Computed values

* elementary step Mo(CH₂CHCH₂)₃(CH₂CHCH)* + * → Mo(CH₂CHCH₂)₃* + CH₂CHCH* on Mo(110): harmonic transition-state theory on rev-vdW-DF2 (remark: this method missed its lab check on barriers; the barrier may be far too high, as the path may not begin at the reactant's lowest pose; only an estimate, as no saddle converged) log10(k_f/s⁻¹) at 200 °C -2.0, log10(k_f/s⁻¹) at 300 °C 0.9, log10(k_f/s⁻¹) at 400 °C 3.0, log10 k_b (s⁻¹ per site, unit coverages) at 300 °C -3.0
* the reaction CH3C(CH)O* → CH3CO* + CH* on Ir(111): harmonic transition-state theory on rev-vdW-DF2 (remark: this method missed its lab check on barriers) log10(k_f/s⁻¹) at 200 °C 6.7, log10(k_f/s⁻¹) at 300 °C 7.7, log10(k_f/s⁻¹) at 400 °C 8.4, log10 k_b (s⁻¹ per site, unit coverages) at 300 °C 2.5